Compound	Symmetry	experimental value	Method	K_0 [GPa]
ZnNiO2 (zinc nickel oxide)	R-3m	-	r²SCAN+U	202
Zr2TiO6 (zirconium titanium oxide)	P-1	-	r2SCAN	186
Ba1 Fe8 In4 O24 V2	P-3m1	-	r²SCAN+U	158
Ti-Fe-Al compound TiFeAl2	I4/mmm	-	r2SCAN	119
orthorhombic SrCuO2	-	-	r2SCAN	101
Mo-Co compound MoCo	P21/m	-	PBEsol	261
BaMn3FeF11 (barium manganese iron fluoride)	P63	-	r2SCAN	65
Cr3WO6 (chromium tungsten oxide)	R-3	-	r²SCAN+U	165
Hf-Pd compound Hf4Pd	I4/mmm	-	PBEsol	123
Fe2O(SO4)2·6H2O	P-1	-	r²SCAN+U	18
CoTaO4 (cobalt tantalum oxide)	I41md	-	r²SCAN+U	226
δ-WC	-	bulk modulus 384 GPa (WC type)	r2SCAN	404
Ba3 Cr1 Fe3 O18 W3	P3	-	r²SCAN+U	128
Sr9La6Al6Re4O35	Immm	-	r2SCAN	172
K2 O9 Se2 V1	P212121	-	r²SCAN+U+rVV10	43
Ni3BeSi4	R-3m	-	r2SCAN	177